Simulation summary

Compound  Case  Theory  Remark  Enthalpy of mixing from the two-dimensional end members InAlSTe$_2$ and ScAlSTe$_2$ of the same structure type [meV per atom]
ScIn$_2$Al$_3$S$_3$Te$_6$  2D slab  PET-MAD-S 1.6 (machine-learned potential)  doubtful: the cell and its end members may not have kept one structure  8.404